Computed values

Task: estimate the r²SCAN on HSE06 geometries result for Ba on Hf's site next to W on Hf's site in monoclinic HfO2 [P21/c] (charge -2, spin 1, about C1 symmetry, nucleus: Hf with 7 O at 2.05 to 2.25 Å, 3.46 Å from the atom with the most spin) (remark: hardly checked against measurements for such a metal; the isotropic part lacks core polarization).
Answer: isotropic ¹⁷⁷Hf hyperfine coupling a 4.84 MHz and axial ¹⁷⁷Hf hyperfine coupling b (A∥ = a + 2b) 0.19 MHz